DFT results

| crystal | symmetry | system | theory | remark | result |
|---|---|---|---|---|---|
| cesium lead tin bromide (Cs2PbSnBr6) | P4/mmm | P4/mmm ordered phase, 33% dissimilar pairs | HSEsol | doubtful: it includes the strain energy of another functional's geometry | energy relative to the Fm-3m order 0.493 meV/atom |
| barium yttrium bismuth oxide (Ba2YBiO6) | P4/mmm | P4/mmm ordered phase, 67% dissimilar pairs | DFT (LDA) | doubtful: it includes the strain energy of another functional's geometry | energy relative to the Fm-3m order 46.15 meV/atom |
| Cs2AgYF6 | P4/mmm | P4/mmm order with 67% unlike pairs | DFT-PBE | - | energy relative to the Fm-3m order 21.84 meV/atom |
| ordered Ba0.5Ca0.5TiO3 | P4/mmm | P4/mmm ordered phase, 33% dissimilar pairs | MACE-MPA-0+D3(BJ) (machine-learned potential) | - | energy relative to the Fm-3m order -18.25 meV/atom |
| ordered Ba0.5Sr0.5ZrO3 | P4/mmm | P4/mmm ordered phase, 67% dissimilar pairs | DFT-PBEsol | - | energy relative to the Fm-3m order -1.569 meV/atom |
| Ba2FeMoO6 (barium iron molybdate) | P4/mmm | P4/mmm ordered phase, 33% dissimilar pairs | SevenNet-0 (machine-learned potential) | - | energy relative to the Fm-3m order 48.61 meV/atom |
| ordered Ba0.5Sr0.5TiO3 | P4/mmm | P4/mmm ordered phase, 67% dissimilar pairs | SevenNet-0 (machine-learned potential) | - | energy relative to the Fm-3m order -3.180 meV/atom |
| ScBa2SbO6 | P4/mmm | P4/mmm ordered phase, 33% dissimilar pairs | r²SCAN0 | doubtful: it includes the strain energy of another functional's geometry | energy relative to the Fm-3m order 94.45 meV/atom |
| Rb2ScAgBr6 | P4/mmm | P4/mmm order with 33% unlike pairs | PET-OMat-S+D3(BJ) (machine-learned potential) | - | energy relative to the Fm-3m order 48.56 meV/atom |
| cesium scandium silver chloride (Cs2ScAgCl6) | P4/mmm | P4/mmm ordered phase, 33% dissimilar pairs | vdW-DF-C09 | - | energy relative to the Fm-3m order 68.66 meV/atom |
| manganese palladium antimonide (MnPd2Sb) | Pm-3m | - | DFT-PBE | - | energy relative to the Fm-3m order 50.71 meV/atom; Poisson's ratio (Hill average) 0.407 |
| Cs2HgSe | P4/mmm | P4/mmm order with 67% unlike pairs | DFT-PBE | doubtful: it includes the strain energy of another functional's geometry | energy relative to the Fm-3m order 105.7 meV/atom |
| lithium calcium silicide (Li2CaSi) | Pm-3m | - | DFT-PBEsol | doubtful: it includes the strain energy of another functional's geometry | energy relative to the Fm-3m order 260.0 meV/atom |
| strontium titanium manganese oxide (Sr2TiMnO6) | P4/mmm | P4/mmm ordered phase, 33% dissimilar pairs | MACE-MPA-0 (machine-learned potential) | - | energy relative to the Fm-3m order 10.07 meV/atom |
| Li-Pd-Ga compound LiPdGa2 | P4/mmm | P4/mmm ordered phase, 67% dissimilar pairs | DFT (LDA) | doubtful: it includes the strain energy of another functional's geometry | energy relative to the Fm-3m order 86.16 meV/atom |
| Cs2NaYCl6 (cesium sodium yttrium chloride) | P4/mmm | P4/mmm ordered phase, 33% dissimilar pairs | rSCAN | doubtful: it includes the strain energy of another functional's geometry | energy relative to the Fm-3m order 75.82 meV/atom |